4H-silicon carbide, Ti-As pair (Ti_Si–As_Si), 4H polytype, charge 0, spin 1/2, on the hexagonal site of Si and the quasi-cubic site of Si, about Cs symmetry, nucleus: C with 3 Si at 1.89 to 1.91 Å and 1 As at 1.94 Å, 4.96 Å from the atom with the most spin
functional: DD-PBE0 on HSE06 geometries
isotropic ¹³C hyperfine coupling a: 12.5 MHz
axial ¹³C hyperfine coupling b (A∥ = a + 2b): 1.91 MHz
net spin on the atom (in its Voronoi cell): 0.019 electrons

reaction Al(C2H5)3* → Al(C2H5)2* + C2H5* on the Al termination of θ-CuAl2(001) precovered by hfac at 2.2 per nm², 1.83 nm² cell, hfac: hexafluoroacetylacetonate
functional: harmonic transition-state theory on r2SCAN+rVV10//rev-vdW-DF2
remark: the same calculation in rev-vdW-DF2 missed its lab check on clean surfaces' barriers; the layer rearranges into a lower form than its reference; the barrier may be too high, as the path starts above the reactants' lowest state; the surface itself rearranges; counts from the reactant's rearranged layer; the top may be too high, as its layer is in a higher form than the reactant's; the search may have missed a lower arrangement of the layer; only an estimate, as no saddle converged; may be too fast, as any rise to the separated fragments isn't counted
log10 of the forward rate constant in s⁻¹ (200 °C): 7.0
log10 of the forward rate constant in s⁻¹ (300 °C): 7.7
log10 of the forward rate constant in s⁻¹ (400 °C): 8.2